Computed values

optB88-vdW//rev-vdW-DF2 predicts that ZrCpCl3 adsorbed on Si-terminated ZrSi2(021) (axes c < a < b) (remark: the same calculation in rev-vdW-DF2 missed its lab check on binding energies) has a ΔG_ads (harmonic approximation, 200 °C, 10 Pa) of -0.15 eV, a ΔG_ads (harmonic approximation, 300 °C, 10 Pa) of 0.13 eV and a ΔG_ads (harmonic approximation, 400 °C, 10 Pa) of 0.42 eV.

r2SCAN+rVV10 predicts that the reaction SiCl3* + H* → SiCl2* + HCl(g) (elimination from an adsorbed fragment; the group's Cl leaves with the other site's H) at two neighbouring atoms of a step's edge (Si-SiCl3 and Si-H) on Si(001)-(2×1) with SB steps lacking rebonded edge atoms and H passivation away from the reaction site (in-plane supercell area 4.73 nm²) (remark: not checked against measurements) has a reaction energy to separated products at the most favourable site found of 2.34 eV.

HSE06 ΔSCF on r2SCAN+rVV10 geometries gives a surface In atom (bonded to 3 P, and to O of the adsorbate; 0.2 Å below the adsorbate-free surface's top heavy atom) beside the adsorbed product of the step MeOH → OMe* + H* (MeOH dissociates at a bond to H) on bare InP(110) surface (areal coverage of 0.68 per square nanometer) (remark: its lab check passed, but had no case like this; the product may have lower forms) an indium 3d5/2 core-electron binding energy shift (ΔCEBE) from the same level in the substrate of -0.32 eV.

PBE0-D4//rev-vdW-DF2 predicts that solid Pd(C11H11N2)(acac) (C11H11N2 has SMILES Cc1cc(C)c(-c2ccccn2)[n-]1) (8 formula units per primitive cell of the P21/c molecular crystal) (remark: the same calculation in rev-vdW-DF2 missed its lab check on differences between like compounds) has an E_sub (no ZPE or thermal corrections) of 140.8 kJ mol⁻¹, an approximate solid-to-gas enthalpy change at 298 K (static energy change − 2RT) of 135.9 kJ mol⁻¹ and a static sublimation energy (D4 dispersion term only) of 148.0 kJ mol⁻¹.

r²SCAN predicts that S added to a Ga dangling bond backed by two As and one O, near the interface between Al₂O₃ and the cation-terminated (001) face of In₀.₅Ga₀.₅As (0.4 Å beneath interface 1 in In₀.₅Ga₀.₅As, upper cation-terminated (001) In₀.₅Ga₀.₅As–Al₂O₃ interface) (remark: one site in one model; the site was built around H, so may be tight; a lower structure may be missing; the passivant also bonds to other atoms; not checked against measurements) has a passivation reaction energy (negative if exothermic) exchanging atoms with orthorhombic S8 (Fermi level at mid-gap of In0.5Ga0.5As) of -0.65 eV and a passivation reaction energy (negative if exothermic) from H2S, releasing H2 (Fermi level at mid-gap of In0.5Ga0.5As) of -0.37 eV.

ωB97M-V//ωB97X-D3(BJ) predicts that the gas-phase abstraction Ta(CH3)3Cl2 + CF3 → Ta(CH2)(CH3)2Cl2 + CHF3 (remark: this method missed its lab check on activation energies) has an enthalpic barrier at 298 K from infinitely separated reactants along the doublet reaction path of 26.2 kJ mol⁻¹.

LDA gives a bilayer of H-WSeTe (Se-W-Te from the bottom) in AbA BaB stacking (anion positions in capital letters, lowest atomic plane first) (remark: not checked against measurements) a calculated band gap of 0.9 eV.

r²SCAN predicts that an O atom (bonded to 2 In and 2 Zn; 3.58 Å from the defect) at interstitial H (charge -1; as a hydroxyl; nearest metals Ga at 2.3 Å, Ga at 2.4 Å, In at 2.8 Å, In at 2.8 Å and Zn at 2.9 Å) in amorphous 1:1:2 indium-gallium-zinc oxide (remark: not checked against measurements; a learned potential made the glass; it may ionize in a larger cell; metals trap two of the electrons, and in HSE06 such forms are almost never as stable as charge +1; includes a lasting rearrangement of the glass; without the cell's charged background, about 0.2 eV higher per unit of positive charge; with the core hole its sign may differ) has an initial-state oxygen 1s core-electron binding energy minus its mean value in the film without defects of 0.14 eV and a ΔE_B(O 1s, initial state) with respect to the same site in the defect-free cell of -0.21 eV.